DFT results

HfTiCN (R3m) / DFT (r2SCAN) / ρ: 9.55 g/cm³ / energy above the convex hull of competing phases: 53 meV/atom / energy of cohesion: 7.35 eV atom⁻¹ / electronic DOS g(E_F): 0.30 per eV per atom
Ta4MoC4 (I4/m) / the bands' velocities (r2SCAN, with PBEsol's spin-orbit correction) / Drude plasma frequency from r2SCAN, SOC-corrected where applicable: 3.81 eV
Cs2W(O2)4 (cesium tetraperoxotungstate(VI)) (P2_1/c) / r2SCANh, of the electrons alone, at long wavelengths / optical anisotropy Δn: 0.016 / refractive index: 1.612
CaSnSiO5 (C2/c) / DFT (r2SCAN) / enthalpy of formation: -2.75 eV atom⁻¹
Sc2AsSe (R-3m), (10-14) surface / DFT (r2SCAN) / vacuum work function: 3.29 eV
CdCo2O4 (cadmium cobaltite) (Fd-3m) / DFT (r2SCAN) / enthalpy of formation: -1.32 eV atom⁻¹
CuCdAlTe3 (Cm) / DFT (r2SCAN) / ρ: 5.44 g/cm³ / energy above the convex hull of competing phases: 17 meV/atom / energy of cohesion: 3.02 eV atom⁻¹
Tl4As2O7 (C2/c), (100) face / r2SCAN+rVV10 / surface energy σ: 0.38 J m⁻²
Mg3CdS4 (Pmn2_1) / r2SCAN+rVV10 (remark: without LO-TO splitting) / highest-frequency Γ mode without LO–TO splitting: 364 cm^-1
Y4PtAl (F-43m) / Meep, on r2SCAN / polarization extinction ratio (PER) of the wire grid at 365 nm: 19.4 dB / wire-grid transmittance T at λ = 365 nm: 63 %
Sr3Ir2O9 (R-3c) / hybrid DFT (HSE06) / theoretical lowest direct bandgap: 2.24 eV / theoretical SOC-corrected band gap: 1.96 eV
Sc4C3 (I-43d), (332) surface / DFT (r2SCAN) (remark: may be polar) / surface energy σ: 2.10 J m⁻²
K2Te3 (Pnma) / r2SCAN+rVV10 / total magnetic moment per atom: 0.00 μB/atom
Ag2CuAsS4 (I-4) / r2SCAN+rVV10 / enthalpy of formation: -0.19 eV atom⁻¹
AgZn2GaS4 (I-42m) / hybrid DFT (HSE06) / volume: 20.8 A^3/atom
baddeleyite (zirconium oxide), (11-1) face / DFT (r2SCAN) / surface energy σ: 1.16 J m⁻²; vs observed: ZrO2 (monoclinic, P21/c): mean surface energy = 1.9 J/m² (surface enthalpy, derived from experimental data)
Li2MgBr4 (Cmmm), (201) face / r2SCAN+rVV10 / ionization energy: 7.15 eV
CaHgO2 (R-3m), (01-12) surface / DFT (r2SCAN) / surface energy σ: 0.48 J m⁻²
Fe5Co4 (I4/mmm), (105) surface / DFT (r2SCAN) / vacuum work function: 4.34 eV
Ti2CSe (P63/mmc) / DFT (r2SCAN) / theoretical energy band gap: 0.00 eV
Ga3AlP4 (P-43m) / Meep, on r2SCAN+rVV10 with the gap of HSE06 / polarization extinction ratio (PER) of the wire grid at 193 nm: 24.3 dB / wire-grid transmittance T at λ = 193 nm: 38 %
Li4GaCr3O8 (P2/m) / r2SCAN+U (remark: without scattering by spins) / κ_L along a at room temperature (BTE, r2SCAN+U): 11.52 W m⁻¹ K⁻¹ / b-axis lattice thermal conductivity κ_l at room temperature from Boltzmann transport theory at the r²SCAN+U level: 10.90 W m⁻¹ K⁻¹ / κ_L along c at room temperature (r2SCAN+U, phonon BTE): 6.15 W m⁻¹ K⁻¹ / maximum directional κ_L at room temperature from the r2SCAN+U phonon Boltzmann transport equation: 11.53 W m⁻¹ K⁻¹ / average lattice thermal conductivity of the isotopically pure crystal at room temperature (BTE, r2SCAN+U): 9.37 W m⁻¹ K⁻¹
Zn2SiTe4 (Pnma) / DFT (r2SCAN) / G: 18 GPa / modulus of elasticity in tension: 44 GPa
ZrAuGa (P-6m2), (20-23) face / DFT (r2SCAN) / surface energy σ: 1.73 J m⁻²
Ni2Bi3 (P6_3/mmc) / DFT (r2SCAN) / enthalpy of formation: 0.03 eV atom⁻¹
Ti3AsN2 (P6_3/mmc) / DFT (r2SCAN) / compression modulus: 214 GPa
CoCu3Al6 (P3m1) / DFT (r2SCAN) / ρ_ph(300 K) along the best-conducting direction (r2SCAN, SOC-corrected where applicable): 4.82 uOhm cm
Y2OS2 (P2_1/c) / an optimally tuned hybrid (PBE-based) / tuned short-range Fock exchange fraction α: 30.4 % / spread of the Wannier function used for tuning: 2.24 Å²
BaY2O4 (barium yttrium oxide) (Pnma) / r2SCANh / theoretical energy band gap: 4.68 eV
chalcopyrite magnesium germanium diarsenide / AMSET (on HSE06's bands) / electron mobility in the photodiode: 2747.1 cm²/Vs / μ_h (photodiode): 390.6 cm²/Vs
Rb3CuTe2 (R-3c), (11-20) surface / r2SCAN+rVV10 / ionization energy: 3.03 eV
half-Heusler ZrPtSn / r2SCAN+rVV10 / compression modulus: 151 GPa